Compound & Symmetry & Theory & Result \\
\hline
OsAs$_{12}$O$_{20}$ & I23, cubic & r²SCAN & electron density-of-states effective mass 3.33 m₀; hole density-of-states effective mass 8.44 m₀; smallest vertical gap to the next band up among states near the conduction band edge 0.13 eV; lightest principal electron mass 3.13 m₀; heaviest principal electron mass 3.13 m₀; splitting between the spin-up and spin-down conduction band minima 0.00 eV \\
BaBi2Ta2O9 & I4/mmm & a calculation of effective masses (r²SCAN on HSE06's structure, without spin-orbit coupling) & electron density-of-states effective mass 0.75 m₀; hole density-of-states effective mass 4.48 m₀; avg. m$_h$* 2.73 m₀; smallest vertical gap to the next band up among states near the conduction band edge 0.05 eV; lightest principal electron mass 0.40 m₀; heaviest principal electron mass 4.34 m₀ \\
NaCs$_2$SbBr$_6$ & Fm$\bar{3}$m, cubic & r²SCAN+rVV10 & electron density-of-states effective mass 1.16 m₀; hole density-of-states effective mass 6.93 m₀; smallest vertical gap to the next band up among states near the conduction band edge 0.97 eV; lightest principal electron mass 0.46 m₀; heaviest principal electron mass 0.46 m₀; splitting between the spin-up and spin-down conduction band minima 0.00 eV \\
Lu$_3$Ga$_5$O$_{12}$ garnet & - & r²SCAN & electron density-of-states effective mass 0.32 m₀; hole density-of-states effective mass 9.62 m₀; smallest vertical gap to the next band up among states near the conduction band edge 1.52 eV; lightest principal electron mass 0.33 m₀; heaviest principal electron mass 0.33 m₀; splitting between the spin-up and spin-down conduction band minima 0.00 eV \\
Al$_3$AgAs$_2$Te$_2$ & P$\bar{4}$m2, tetragonal & r²SCAN+rVV10, without spin-orbit coupling, at 300 K & electron density-of-states effective mass 0.71 m₀; hole density-of-states effective mass 4.14 m₀ \\
calcite lutetium borate & R$\bar{3}$c, rhombohedral & r²SCAN & electron density-of-states effective mass 0.48 m₀; hole density-of-states effective mass 3.50 m₀; smallest vertical gap to the next band up among states near the conduction band edge 1.18 eV; lightest principal electron mass 0.46 m₀; heaviest principal electron mass 0.50 m₀; splitting between the spin-up and spin-down conduction band minima 0.00 eV \\
16H polytype of cadmium iodide & P6$_3$mc, hexagonal & r²SCAN+rVV10 & electron density-of-states effective mass 1.23 m₀; hole density-of-states effective mass 5.23 m₀; smallest vertical gap to the next band up among states near the conduction band edge 0.00 eV; lightest principal electron mass 0.46 m₀; heaviest principal electron mass 1.15 m₀; splitting between the spin-up and spin-down conduction band minima 0.00 eV \\
Al$_2$Ga$_2$Bi$_2$O$_9$ & Pbam, orthorhombic & a calculation of effective masses (r²SCAN on HSE06's structure, without spin-orbit coupling) & electron density-of-states effective mass 0.68 m₀; hole density-of-states effective mass 3.88 m₀; avg. m$_h$* 2.53 m₀; smallest vertical gap to the next band up among states near the conduction band edge 0.79 eV; lightest principal electron mass 0.49 m₀; heaviest principal electron mass 1.33 m₀ \\
ZrCaN$_2$ & R$\bar{3}$m, rhombohedral & r²SCAN & electron density-of-states effective mass 0.86 m₀; hole density-of-states effective mass 0.89 m₀; smallest vertical gap to the next band up among states near the conduction band edge 4.23 eV; lightest principal electron mass 0.31 m₀; heaviest principal electron mass 0.32 m₀; splitting between the spin-up and spin-down conduction band minima 0.00 eV \\
CuAu-type In$_{0.5}$Ga$_{0.5}$As & - & a calculation of effective masses (r²SCAN on HSE06's structure, without spin-orbit coupling) & electron density-of-states effective mass 0.03 m₀; hole density-of-states effective mass 0.81 m₀; avg. m$_h$* 0.35 m₀; smallest vertical gap to the next band up among states near the conduction band edge 1.45 eV; lightest principal electron mass 0.03 m₀; heaviest principal electron mass 0.04 m₀ \\
aluminum monoselenide & R3m, rhombohedral & a calculation of effective masses (r²SCAN on HSE06+D3's structure, without spin-orbit coupling) & electron density-of-states effective mass 1.19 m₀; hole density-of-states effective mass 1.15 m₀; avg. m$_h$* 0.50 m₀; smallest vertical gap to the next band up among states near the conduction band edge 1.43 eV; lightest principal electron mass 0.42 m₀; heaviest principal electron mass 0.52 m₀ \\
TcP3 & Pnma & r²SCAN & electron density-of-states effective mass 2.83 m₀; hole density-of-states effective mass 1.40 m₀; smallest vertical gap to the next band up among states near the conduction band edge 0.04 eV; lightest principal electron mass 0.92 m₀; heaviest principal electron mass 1.23 m₀; splitting between the spin-up and spin-down conduction band minima 0.00 eV \\
PbB$_2$Se$_4$ & Pmna, orthorhombic & a calculation of effective masses (r²SCAN on HSE06's structure, without spin-orbit coupling) & electron density-of-states effective mass 0.47 m₀; hole density-of-states effective mass 4.76 m₀; avg. m$_h$* 0.73 m₀; smallest vertical gap to the next band up among states near the conduction band edge 0.94 eV; lightest principal electron mass 0.25 m₀; heaviest principal electron mass 0.41 m₀ \\
AlGaMgTe$_4$ & I$\bar{4}$, tetragonal & a calculation of effective masses (r²SCAN on HSE06's structure, without spin-orbit coupling) & electron density-of-states effective mass 0.39 m₀; hole density-of-states effective mass 3.80 m₀; avg. m$_h$* 1.01 m₀; smallest vertical gap to the next band up among states near the conduction band edge 0.87 eV; lightest principal electron mass 0.36 m₀; heaviest principal electron mass 0.44 m₀ \\
barium yttrium oxide & Pnma, orthorhombic & r²SCAN+rVV10 & electron density-of-states effective mass 0.73 m₀; hole density-of-states effective mass 3.46 m₀; smallest vertical gap to the next band up among states near the conduction band edge 0.40 eV; lightest principal electron mass 0.40 m₀; heaviest principal electron mass 1.15 m₀; splitting between the spin-up and spin-down conduction band minima 0.00 eV \\
IrSb$_2$ & P2$_1$/c, monoclinic & r²SCAN, without spin-orbit coupling, at 300 K & electron density-of-states effective mass 2.20 m₀; hole density-of-states effective mass 0.96 m₀ \\